Cs3AgO (P63/mmc)
functional: r2SCAN meta-GGA
E_form: -0.68 eV per atom

TlCrSnS4 (Pm)
functional: r²SCAN+rVV10
E_form: -0.73 eV per atom